DFT results

magnesium zinc selenide (MgZn₃Se₄) in No. 215, In at the Mg position, alloy with an ordered atomic arrangement
functional: r2SCAN
remark: this charge state isn't settled
d_NN(In–Se) at q = 0: 2.73 Å
In off-site displacement, q = 0: 0.03 Å